When Ga₂BP₃ in P3m1 (+2.4% uniaxial strain along [0001], other dimensions held) is calculated with r²SCAN, the mean distance to the nearest neighbour is 2.179 Å, the shortest distance from P to its first shell of neighbours is 1.986 Å and the longest distance from P to its first shell of neighbours is 2.396 Å.